First-principles data

Formula; Space group; Method; Result
NiPdAuZn; F-43m, #216; r2SCAN; "colour parameter L* 79; a* -3; color parameter b* 0.00; C* value in CIELAB color space 3"
cubic lanthanum cobalt oxide; Pm-3m, #221; r2SCAN+U; "avg. Bader charge (Co) 1.55 e; avg. Bader charge (O) -1.24 e"